r2SCAN+rVV10 gives the band of the antisymmetric Mo-O stretch of O bonded to C and three Mo (one mode per cell) at the reacting site before the step OMe* → H2C=O* + H* (earlier: OMe is adsorbed alone) on clean Mo(110) (1.1 nm² cell) (remark: such values missed their lab check in r2SCAN+rVV10) a harmonic wavenumber of 327 cm-1 and a harmonic wavenumber with D in place of H of 316 cm-1.
optB86b-vdW on r2SCAN geometries gives dissolved Be in Ta (space group Im-3m) (remark: the same calculation in r2SCAN missed its lab check) an equilibrium activation energy of diffusion as an interstitial, from its most stable site of 1.82 eV.
DD-PBE0 on HSE06 geometries gives Mg on Al's site next to O on N's site in wurtzite AlN (space group P63mc) (charge +1, spin 1/2, about Cs symmetry, nucleus: Al with 4 N at 1.89 Å, 2.89 Å from the atom with the most spin) (remark: rough, as it's sensitive to the k-mesh; the isotropic part lacks core polarization) an isotropic ²⁷Al hyperfine coupling a of 8.27 MHz and an axial ²⁷Al hyperfine coupling b (A∥ = a + 2b) of 0.44 MHz.
RPBE on r2SCAN geometries gives Si_Pt at the ISF on the (111) plane in Pt (space group Fm3̄m, #225) (remark: not checked against measurements; a lower structure may be missing) a segregation energy (on the site nearest the fault plane, negative if bound) of -0.058 eV.